r²SCAN+rVV10 predicts that Ba2MgF6 (space group Fm-3m) has a magnetic moment of 0.0 μB per atom.